crystal, functional, result
"TiC gate on 1.8 nm HfO2 with a 0.7 nm SiO2 interfacial layer, 3 C in the oxygen plane and 4 Hf in the plane of contact", our DFT code (r2SCAN), threshold voltage 0.373 V; log10 of the gate leakage -4.25 A/cm²; channel charge 4.82 10¹²/cm²; effective work function 4.58 eV
"TiN–HfO2–SiO2 trilayer (HfO2 thickness 1.8 nm, SiO2 thickness 0.7 nm, cap-plane Ti count 1, O-plane N count 1)", our DFT code (LDA), threshold voltage -0.0322 V; log10 of the gate leakage -2.47 A/cm²; channel charge 11.7 10¹²/cm²; effective work function 4.17 eV; work of separation 5.83 J/m²
"WC–HfO2–SiO2 trilayer (HfO2 thickness 2.6 nm, SiO2 thickness 0.5 nm, cap-plane Y count 1, O-plane C count 2)", VASP (PBE), threshold voltage 0.491 V; log10 of the gate leakage -7.49 A/cm²; channel charge 3.04 10¹²/cm²; effective work function 4.70 eV
"TaC–HfO2–SiO2 trilayer (HfO2 thickness 1.8 nm, SiO2 thickness 0.5 nm, cap-plane Sr count 1, O-plane N count 1)", our DFT code (LDA), threshold voltage 0.399 V; log10 of the gate leakage -3.15 A/cm²; effective work function 4.59 eV; work of separation 6.83 J/m²
ZrN-gated HfO2/SiO2 bilayer (2.3 nm/0.7 nm) containing 2 cap-plane Al and 3 second-plane O atoms plus 3 oxygen-plane and 4 contact-plane vacancies, our DFT code (LDA), threshold voltage -0.0192 V; log10 of the gate leakage -4.62 A/cm²; effective work function 4.19 eV; work of separation 6.59 J/m²
"MoC gate on 2.5 nm HfO2 with a 0.7 nm SiO2 interfacial layer, 3 N in the oxygen plane and 4 Al in the plane of contact", VASP (PBE), threshold voltage -0.568 V; log10 of the gate leakage -2.58 A/cm²; effective work function 3.65 eV